DFT results

| Crystal | Symmetry | Case | Method | Remark | Result |
|---|---|---|---|---|---|
| reactant-side complex (gas-phase protolysis, PtCl2(CO)2 + CH3CH2OH → Pt(CH3CH2O)Cl(CO)2 + HCl) | - | spin multiplicity 1 | r2SCAN-D4//ωB97X-D3(BJ) | not checked against measurements | enthalpy relative to the separated reactants at 298 K -25.3 kJ/mol |
| beta-Ga2O3 | - | magnesium-on-gallium substitution complexed with a magnesium-on-gallium substitution (Mg_Ga–Mg_Ga), charge 0, spin 1, on the Ga site with 4 O at a mean 1.84 Å and the Ga site with 6 O at a mean 2.00 Å, about C1 symmetry, nucleus: Mg with 6 O at 2.01 to 2.13 Å, part of the defect, 2.08 Å from the atom with the most spin | r2SCAN on HSE06 geometries | the isotropic part lacks core polarization | A_iso(²⁵Mg) 1.13 MHz; ²⁵Mg axial hyperfine parameter b (A∥ = a + 2b) -0.10 MHz |
| Hf1 O2 | Pca2_1 | fluorine-on-oxygen substitution complexed with an yttrium-on-hafnium substitution (F_O–Y_Hf), charge +1, spin 1/2, on the O site with 3 Hf at a mean 2.10 Å, about C1 symmetry, nucleus: Hf with 7 O at 2.09 to 2.23 Å, 2.12 Å from the atom with the most spin | DD-PBE0 on HSE06 geometries | the electron may be partly the host's own | net unpaired spin inside the atomic Voronoi polyhedron -0.010 electrons |
| amorphous In-Ga oxide (In:Ga = 2:1) | - | Ga atom (neighbours O at 1.80, 1.88 and 1.91 Å; H at 1.74 Å; nearest metal In at 3.21 Å; 1.74 Å from the defect) at an O vacancy holding two H (charge +2; as one H on metal and a hydroxyl; the missing O was bonded to 2 In and 1 Ga; nearest metals Ga at 1.9 Å, In at 2.2 Å, In at 2.2 Å, In at 3.4 Å and In at 3.7 Å) | LAK ΔSCF on r2SCAN geometries | not checked against measurements; a learned potential made the glass; without the cell's charged background, about 0.2 eV higher per unit of positive charge | Ga 2p BE shift vs. mean Ga BE of the defect-free film 0.46 eV |
| p(2×1)-O/Mo(110) (0.5 ML, threefold hollow) | - | surface Mo atom (bonded to 2 O and 10 Mo, and to Cl of the adsorbate; 1.1 Å below the adsorbate-free surface's top heavy atom; one of 2 alike) beside reacted WCl5 (split into Cl4W (on Mo and O) and Cl (on Mo)), adsorbate coverage of 0.89 per nm² | RPBE ΔSCF on r2SCAN+rVV10 geometries | its lab check passed, but had no case like this; other products may be lower | binding energy of the Mo 3d5/2 photoemission line (zero at the Fermi level, calibrated using one measured line) 228.24 eV; Mo 3d5/2 CLS relative to the substrate component 0.35 eV |
| 4H-SiC | P63mc | Se on C's site, 4H polytype, charge +1, spin 1/2, on the hexagonal site of C, about Cs symmetry, nucleus: Si with 4 C at 1.88 to 1.90 Å, 2.68 Å from the atom with the most spin | HSE06 hybrid DFT | the isotropic part lacks core polarization | ²⁹Si principal hyperfine coupling constant (smallest in magnitude) -0.26 MHz; ²⁹Si principal hyperfine coupling constant (intermediate in magnitude) 5.65 MHz; ²⁹Si HF tensor principal value Aii (largest in magnitude) 5.94 MHz |
| bare monoclinic WO3(001) | - | reaction AlMe3 → AlMe2* + Me* (dissociative adsorption), 1.08 nm² cell | rev-vdW-DF2//r2SCAN+rVV10 | not checked against measurements; charge probably enters the slab's conduction band, so it's sensitive to the k-mesh and method | pre-reaction adsorption energy, negative when bound -1.04 eV; reaction energy ΔE, separated reactants → product, at the most favorable site found -1.98 eV |
| amorphous In-Ga-Zn-O (In:Ga:Zn = 2:1:1) | - | Zn atom (bonded to 4 O; 3.00 Å from the defect) at an O vacancy with one H 2.2 Å away (charge -1; as H on metal; the missing O was bonded to 1 In and 2 Ga; the metals nearest to the vacant site are Ga at 1.0 Å, Ga at 1.8 Å, In at 2.7 Å, In at 3.0 Å and Zn at 3.4 Å) | r2SCAN meta-GGA | not checked against measurements; a learned potential made the glass; metals trap two of the electrons, and in HSE06 such forms are almost never as stable as charge +1; without the cell's charged background, about 0.2 eV higher per unit of positive charge; with the core hole its sign may differ | initial-state chemical shift of the Zn 1s binding energy from its mean in the defect-free film -0.17 eV; initial-state ΔBE(Zn 1s) vs. the same atom without the defect 0.12 eV |
| CH3CH(CH3)NCC* dissociation into CH3CH(CH3)N* and C2* on the Co/Si-terminated CoSi2(110) surface | - | - | r2SCAN+rVV10//rev-vdW-DF2 | not checked against measurements | ΔE_rxn (species adsorbed separately) -0.57 eV |
| added oxygen atom in amorphous Ta50Si20N30 | - | most favorable site in a single supercell, 2.14, 2.17, 2.18 and 2.19 Å from nearby Ta atoms, zero-point energy not included | PBEsol on rescaled r2SCAN geometries | not checked against measurements; a site's energy may be too low, if the glass itself settled; a most stable site has a host atom moved to another place, and a lower one may have been missed; a learned potential made the glass | dissolution energy per atom from gaseous triplet O2 at the most stable site -3.54 eV |
| amorphous oxide of In and Zn in the atomic ratio 1:5 | - | Zn atom (bonded to 3 O at 1.89 to 1.97 Å), defect-free, melt-quenched sample 6 | HSE06 on r2SCAN geometries | such values missed their lab check; a learned potential made the glass | C_Q(⁶⁷Zn) 45.2 MHz |
| InSb (space group F-43m) doped with 9.0×10²⁰ cm⁻³ C occupying 6.25% of the In sublattice | - | periodic impurity array (q = 0), undoped r2SCAN+rVV10 latt. params., w/o SOC | LAK on r2SCAN geometries | not checked against measurements; its carriers are neither clearly free nor bound | energy shift of the top of the valence band on doping, with the cores of the host atoms lined up -0.061 eV; valence-band-edge spectral weight after doping 89 %; C contribution to the valence band maximum 1.0 %; energy of the minority-spin valence band edge relative to the majority-spin edge 0.013 eV |
| ZrO2 in the polar orthorhombic Pca2₁ phase with Al on 6.25% of the cation sublattice, layered by filling adjacent cation planes ⊥ b in turn, and charge-compensating vacancies on 1.56% of O sites | - | crossing pathway (O through the cation planes, via Pbcm), uniform ferroelectric switching in a Zr30Al2O63 supercell at zero stress | r2SCAN+rVV10 | this method missed its lab check; real films switch at far lower fields | ideal coercive field from the steepest point of the switching energy profile, forward 13.5 MV/cm; intrinsic coercive field from the maximum slope of the switching path, backward 15.5 MV/cm |
| C on O's site near the interface of amorphous HfO2 on amorphous InGa3Zn2O8 | - | 0.1 Å into the amorphous HfO2 from interface 1 | HSE06 hybrid DFT | one site in one model; one charge is only metastable; this method missed its lab check | (-1/-2) charge transition level above the a-InGa3Zn2O8 VBM 2.89 eV |
| Si(111), with one OH on each top Si atom, after replacing 0.9 OH per nm² by F | - | reaction OH(surface) + 1/2 F2(g) → F(surface) + 1/2 O2(g) + 1/2 H2(g), 1.15 nm² cell | HSE06//r2SCAN+rVV10 | r2SCAN+rVV10 missed its lab check on metals | average reaction energy from zero to this coverage -0.63 eV |
| Al1 N1 | - | gallium-on-aluminum substitution complexed with a zinc-on-aluminum substitution (Ga_Al–Zn_Al), charge 0, spin 1/2, about Cs symmetry, nucleus: Zn with 4 N at 1.96 to 2.21 Å, part of the defect, 2.21 Å from the atom with the most spin | HSE06 hybrid DFT | the isotropic part lacks core polarization | isotropic hyperfine coupling constant of ⁶⁷Zn -50.9 MHz; ⁶⁷Zn anisotropic hyperfine constant b (A∥ = a + 2b) 8.97 MHz |
| Al3 Sc1 | Pm-3m | L1_2 structure, uniaxial strain normal to (100), lateral lattice fixed | RPBE | not checked against measurements; in r2SCAN an instability sets in before the peak | theoretical strength σth without Poisson contraction (uniaxial strain, first Cauchy stress peak) 16.3 GPa; ε_eng at peak tensile stress 30 % |
| amorphous oxide of In and Zn in the atomic ratio 1:3 | - | Zn atom (bonded to 4 O; 3.58 Å from the defect) at an O vacancy (charge +2; the missing O was bonded to 2 In and 2 Zn; nearest metals Zn at 2.1 Å, Zn at 2.5 Å, In at 2.5 Å, Zn at 2.9 Å and In at 2.9 Å) | r2SCAN meta-GGA | not checked against measurements; a learned potential made the glass; includes a lasting rearrangement of the glass; without the cell's charged background, about 0.2 eV higher per unit of positive charge; with the core hole its sign may differ | initial-state chemical shift of the Zn 1s binding energy from its mean in the defect-free film -0.17 eV; initial-state ΔBE(Zn 1s) vs. the same atom without the defect -0.02 eV |
| C5H5N/bare ZrN(100) | - | non-dissociative adsorption, θ = 0.73 nm⁻² | r2SCAN+rVV10 | - | E_def,surf 0.91 eV; distortion energy of the adsorbate, E_dist,ads 1.71 eV; interaction energy of the deformed adsorbate and surface -4.94 eV; non-local dispersion part of the adsorption energy -0.49 eV |
| wurtzite ZnO(0001) thin film sandwiched between CoAl(110) electrodes under short-circuit conditions | - | 8 cation planes thick, CsCl-type CoAl strained to fit the film, single domain, planes counted from the interface that the polarization points away from | r2SCAN+rVV10 | not checked against measurements; an interface reacted | average cation Bader charge in cation layer 1 1.01 e; average cation Bader charge in cation layer 2 1.26 e; average cation Bader charge in cation layer 3 1.26 e; average cation Bader charge in cation layer 4 1.26 e; average cation Bader charge in cation layer 5 1.26 e; average cation Bader charge in cation layer 6 1.26 e |
| amorphous In-Ga-Zn-O (In:Ga:Zn = 10:1:1) | - | In atom (bonded to 5 O and 1 H; to 6 O without the defect; 2.30 Å from the defect) at an O vacancy holding one H (charge +1; as H on metal; the missing O was bonded to 3 In and 1 Ga; nearest metals Ga at 1.9 Å, In at 2.3 Å, In at 2.5 Å, In at 2.8 Å and In at 3.5 Å) | HSE06 on r2SCAN geometries | such values missed their lab check, which had only other elements; a learned potential made the glass | quadrupole coupling constant C_Q of ¹¹⁵In -397 MHz |
| amorphous oxide of Ga and Zn in the atomic ratio 1:1 | - | O atom (bonded to 1 Ga and 2 Zn; 3.81 Å from the defect) at interstitial H (charge +1; as a hydroxyl; nearest metals Ga at 2.4 Å, Zn at 2.6 Å, Ga at 3.2 Å, Zn at 3.4 Å and Zn at 3.6 Å) | r2SCAN meta-GGA | such values missed their lab check; a learned potential made the glass; includes a lasting rearrangement of the glass | ¹⁷O quadrupolar coupling constant C_Q 5.14 MHz; quadrupole asymmetry parameter η 0.64 |
| zinc-blende InP | F-43m | interstitial H, charge 0, spin 1/2, about C3v symmetry | HSE06 hybrid DFT | this charge is never the stable one | net spin magnetization summed over all H sites 0.12 electrons; net spin magnetization summed over all In sites 0.50 electrons; net spin magnetization summed over all P sites 0.38 electrons |
| amorphous In-Ga-Zn-O (In:Ga:Zn = 1:4:1) | - | O atom (bonded to 1 In and 2 Ga; 2.80 Å from the defect) at interstitial H (charge -1; as H on metal; nearest metals In at 1.8 Å, In at 3.0 Å, Ga at 3.1 Å, Ga at 3.2 Å and Ga at 3.2 Å) | LAK on r2SCAN geometries | such values missed their lab check; a learned potential made the glass; usually not the lowest form at this charge; includes a lasting rearrangement of the glass | ¹⁷O quadrupolar coupling constant C_Q 5.41 MHz |
| reactant complex of the gas-phase abstraction Sc(Me-amd)Cp2 + OH → Sc(CH3NC(CH2)NCH3)Cp2 + H2O | - | doublet; Me-amd: N,N'-dimethylacetamidinate | PW6B95-D3(BJ)//ωB97X-D3(BJ) | not checked against measurements | enthalpy relative to the separated reactants at 298 K -35.2 kJ/mol |
| interstitial H in a heterostructure of monoclinic HfO2(010) between TiN(001) electrodes carrying 7.5 extra O per square nanometre | - | in the electrode, 3.9 Å from interface 2, 9.4×10¹³ cm⁻² | r2SCAN meta-GGA | one site in one model; only metastable here; not checked against measurements | defect formation energy at the electrode Fermi level, referenced to H2 molecules 2.10 eV |
| bare Al(111) slab | - | Si atom (in C3H9Si; bonded to 3 C, and to Al of the surface) of the adsorbed product of the step SiHMe3 → SiMe3* + H*, adsorbate coverage of 0.91 per nm² | r2SCAN ΔSCF on r2SCAN+rVV10 geometries | its lab check passed, but had no case like this; the product may have lower forms | binding energy of the Si 2p3/2 photoemission line (zero at the Fermi level, calibrated using one measured line) 99.32 eV |
| otherwise bare InN(10-10) | - | reaction Al(CH3)3(g) + NH2* → NH(Al(CH3)2)* + CH4(g) (exchange with a surface group; the two bonds swap partners) at a surface In atom, N-H at a neighbouring site, 1.61 nm² periodic surface cell | transition-state theory on HSE06-D3(BJ)//r2SCAN+rVV10 | not checked against measurements; the surface rearranged as it relaxed | common logarithm of the rate constant in s⁻¹ for the adsorbed reactant to cross the barrier at 400 °C 1.7; common logarithm of the rate constant in s⁻¹ for the adsorbed reactant to cross the barrier at 550 °C 3.8; common logarithm of the rate constant in s⁻¹ for the adsorbed reactant to cross the barrier at 700 °C 5.2 |
| InGaZnO4 (R3m) with La on 6.25% of the Zn sites (7.7×10²⁰ cm⁻³) | - | crystal with Ga and Zn in separate layers, periodic array of neutral dopants, at the undoped r2SCAN lattice, no spin-orbit coupling | TASK on r2SCAN geometries | the same calculation in HSE06 missed its lab check | theoretical Eg(charged) − Eg(neutral) for the undoped host with as many extra electrons in jellium -0.023 eV; increase in the absorption threshold energy on adding the same number of electrons to the undoped host in jellium 0.906 eV; optical effective mass of the undoped host with the same number of electrons added in a jellium background 0.399 m_e; unscreened plasma frequency of the undoped host with the same number of electrons in a jellium background 1.63 eV |
| reaction Ru(EtCp)(dmpd)* + O* → Ru(EtCp)* + CH3C(CH2)CHC(CH3)CH2O* on Ru(10-11) | - | dmpd: 2,4-dimethylpentadienyl | optB88-vdW//rev-vdW-DF2 | this method puts whole depositions too far uphill | ΔE_rxn (species adsorbed separately) -2.20 eV |
| AlH(CH3) adsorbed on the Al/Co-terminated (110) surface of CoAl precovered with Al at 14.3 nm⁻² | - | slab area 0.91 × 10⁻¹⁴ cm² per cell | optB88-vdW//rev-vdW-DF2 | the same calculation in rev-vdW-DF2 missed its lab check on clean surfaces | E_form (ref. Al(s), CH4(g)) -0.09 eV; change in adsorption energy relative to the clean surface (positive = weaker binding) 1.49 eV |
| volume diffusion of platinum in copper | - | - | DFT (PBEsol) | the same calculation in r2SCAN missed its lab check | Pt–V pair migration energy (Cu sites) 1.21 eV |